| compound | space group | case | functional | result |
|---|---|---|---|---|
| BaFe$_2$O$_4$ | #182 | - | PBEsol | magnetic moment 0.0 μB/atom |
| HfSiO4 | I41/amd | +1.2% uniaxial strain along [100] | optB88-vdW | directionally averaged hole effective mass (harmonic mean) 2.259 m_e |